* HfMoS2Te2 in P-6m2: vdW-DF2 cell volume per atom 26.6 Å^3/atom
* MgGeP2 in I-42d, +2% biaxial strain in the (100) plane: r²SCAN (remark: without LO-TO splitting) highest optical phonon frequency at Γ 380 cm^-1